When Ga<sub>2</sub>AlSbAs<sub>2</sub> (Cm, monoclinic) is calculated with DFT (LDA), the hole mass (harmonic mean over directions) is 0.108 m_e. When La<sub>2</sub>Al<sub>2</sub>Se<sub>3</sub>S (Pm, monoclinic) is calculated with mTASK, the hole mass (harmonic mean over directions) is 0.533 m_e. We ran rev-vdW-DF2 on SrH2CdO2Cl2 (P3m1) (remark: doubtful) and found that its hole mass (harmonic mean over directions) is 2.755 m_e. When AgCuScAlS<sub>4</sub> (I-4, tetragonal) is calculated with SOGGA11, the hole mass (harmonic mean over directions) is 1.371 m_e. We ran GAM on CsKCd<sub>2</sub>Cl<sub>4</sub>Br<sub>2</sub> (I4/mmm, tetragonal) and found that its hole mass (harmonic mean over directions) is 1.566 m_e, its shear modulus (Hill average) is 11.91 GPa, its Young's modulus (Hill average) is 31.20 GPa, its highest zone-centre vibration of the computed cell is 237.3 cm⁻¹, its Poisson's ratio (Hill average) is 0.310 and its longitudinal speed of sound in a polycrystal is 3.475 km/s. We ran r2SCAN+SOC on Na<sub>2</sub>SrPbI<sub>6</sub> (R3, rhombohedral) and found that its hole mass (harmonic mean over directions) is 1.538 m_e. When MgMn<sub>2</sub>O<sub>8</sub> (P-3m1, trigonal) is calculated with optB86b-vdW+U (remark: doubtful), the hole mass (harmonic mean over directions) is 2.523 m_e. We ran DFT (PBEsol) on Cs3AuCl2 (I4/mmm) and found that its hole mass (harmonic mean over directions) is 0.649 m_e, its shear modulus (Hill average) is 5.92 GPa, its Young's modulus (Hill average) is 15.40 GPa, its elastic constant C11 is 20.31 GPa and its elastic constant C12 is 14.32 GPa.